DFT results

## hexagonal TaWSe2Te2 (P-6m2, no. 187), uniaxially strained by -1% along [1-100]
rev-vdW-DF2 results
density of states within about 0.2 eV of the Fermi energy: 0.561 states/eV per atom
elastic strain energy: 1.048 meV atom⁻¹
σ (uniaxial, tension positive): -1.346 GPa